First-principles data

monoclinic Sr8RhPt2 (C2/m)
functional: r2SCAN
first-neighbor distance r(Sr–Rh): 2.90 Å
first-neighbor distance r(Sr–Pt): 3.06 Å